{"formula": "the aqueous equilibrium [In(H2O)6]³⁺ + C2H2N3⁻ ⇌ [In(C2H3N3)(OH)(H2O)4]²⁺ + H2O", "case": "ligand, in any protonation state: 1,2,3-triazole", "xc": "DLPNO-CCSD(T)/CBS//B3LYP-D4 plus ωB97M-V/SMD solvation with no outer waters", "remark": "the same calculation in ωB97M-V/SMD missed its lab check; the method's mean absolute error on like measurements is 9.5 log units", "common logarithm of the equilibrium binding constant at 25 °C": 15.8}
{"formula": "aqueous equilibrium [Sn(H2O)6]⁴⁺ + Cl⁻ ⇌ [SnCl(H2O)5]³⁺ + H2O", "xc": "ωB97M-V/SMD//B3LYP-D4 with 12 explicit outer waters plus a DLPNO-CCSD(T) correction found without them", "remark": "the same calculation in ωB97M-V/SMD missed its lab check; the method's mean absolute error on like measurements is 2.3 log units", "common logarithm of the equilibrium binding constant at 25 °C": 7.0}
{"formula": "the aqueous equilibrium [Zn(H2O)6]²⁺ + CO3²⁻ ⇌ [Zn(HCO3)(OH)(H2O)3] + 2 H2O", "case": "ligand, in any protonation state: carbonate", "xc": "ωB97M-V/C-PCM//B3LYP-D4 with no outer waters", "remark": "the same calculation in ωB97M-V/SMD missed its lab check", "common logarithm of the equilibrium binding constant at 25 °C": 26.8}
{"formula": "reaction [Al(H₂O)₆]³⁺ + NO₃⁻ ⇌ [Al(NO₃)(H₂O)₅]²⁺ + H₂O in aqueous solution", "case": "ligand, in any protonation state: nitrate", "xc": "ωB97M-V/SMD//B3LYP-D4 with no outer waters", "remark": "this method missed its lab check; the method's mean absolute error on like measurements is 8.1 log units", "common logarithm of the equilibrium binding constant at 25 °C": 2.5, "standard Gibbs free energy of reaction at 25 °C [kJ/mol]": -14.1}
{"formula": "aqueous complexation of the [Cu(H₂O)₄]⁺ cation by the C₃H₆NO₂⁻ anion to produce [Cu(C₃H₆NO₂)(H₂O)] + 3 H₂O", "case": "ligand, in any protonation state: β-alaninate", "xc": "ωB97M-V/SMD//B3LYP-D4 with no outer waters", "remark": "this method missed its lab check; the method's mean absolute error on like measurements is 8.1 log units", "common logarithm of the equilibrium binding constant at 25 °C": 11.3, "standard Gibbs free energy of reaction at 25 °C [kJ/mol]": -64.8}
{"formula": "reaction [Cd(H₂O)₇]²⁺ + C₂O₄²⁻ ⇌ [Cd(C₂O₄)(H₂O)₄] + 3 H₂O in aqueous solution", "case": "ligand, in any protonation state: oxalate", "xc": "r2SCAN-D4/SMD//B3LYP-D4 with 12 explicit outer waters", "remark": "the same calculation in ωB97M-V/SMD missed its lab check; the method's mean absolute error on like measurements is 1.9 log units", "common logarithm of the equilibrium binding constant at 25 °C": 6.3}
{"formula": "formation of [Fe(CH₃N₅)₂(OH)₂(H₂O)₂]⁺ from [Fe(CH₃N₅)(OH)(H₂O)₄]²⁺ and CH₂N₅⁻ with release of H₂O in aqueous solution", "case": "ligand, in any protonation state: 5-aminotetrazolate", "xc": "ωB97M-V/C-PCM//B3LYP-D4 with no outer waters", "remark": "the same calculation in ωB97M-V/SMD missed its lab check", "common logarithm of the equilibrium binding constant at 25 °C": 13.2}
{"formula": "the aqueous equilibrium [Ru(H2O)6]³⁺ + C6H5O7³⁻ ⇌ [Ru(C6H5O7)(H2O)3] + 3 H2O", "case": "ligand, in any protonation state: citrate", "xc": "LC-ωPBE-D3(BJ)/SMD//B3LYP-D4 with no outer waters", "remark": "the same calculation in ωB97M-V/SMD missed its lab check; the method's mean absolute error on like measurements is 8.8 log units", "common logarithm of the equilibrium binding constant at 25 °C": 42.6}
{"formula": "[Ru(C₂O₄)(H₂O)₄]⁺(aq) + C₂O₄²⁻(aq) ⇌ [Ru(C₂O₄)₂(H₂O)₂]⁻(aq) + 2 H₂O", "case": "ligand, in any protonation state: oxalate", "xc": "r2SCAN-D4/SMD//B3LYP-D4 with 12 explicit outer waters", "remark": "the same calculation in ωB97M-V/SMD missed its lab check; the method's mean absolute error on like measurements is 1.9 log units", "common logarithm of the equilibrium binding constant at 25 °C": 7.2}
{"formula": "complexation equilibrium Cu(C₂H₈N₂)(H₂O)⁺ + C₂H₈N₂ = Cu(C₂H₈N₂)₂⁺ + H₂O in aqueous medium", "case": "ligand, in any protonation state: ethylenediamine", "xc": "DLPNO-CCSD(T)/CBS//B3LYP-D4 plus ωB97M-V/SMD solvation with no outer waters", "remark": "the same calculation in ωB97M-V/SMD missed its lab check; the method's mean absolute error on like measurements is 9.5 log units", "common logarithm of the equilibrium binding constant at 25 °C": 6.9}
{"formula": "the aqueous equilibrium [Ga(H2O)6]³⁺ + C2F3O2⁻ ⇌ [Ga(C2F3O2)(H2O)5]²⁺ + H2O", "case": "ligand, in any protonation state: trifluoroacetate", "xc": "ωB97M-V/C-PCM//B3LYP-D4 with no outer waters", "remark": "the same calculation in ωB97M-V/SMD missed its lab check", "common logarithm of the equilibrium binding constant at 25 °C": 12.1}
{"formula": "aqueous equilibrium [Cu(H2O)4]⁺ + C6H6NO6³⁻ ⇌ [Cu(C6H6NO6)(H2O)]²⁻ + 3 H2O", "case": "ligand, in any protonation state: nitrilotriacetate", "xc": "ωB97M-V/SMD//B3LYP-D4 with 12 explicit outer waters", "remark": "this method missed its lab check; the method's mean absolute error on like measurements is 1.8 log units", "common logarithm of the equilibrium binding constant at 25 °C": 10.6, "standard Gibbs free energy of reaction at 25 °C [kJ/mol]": -60.6}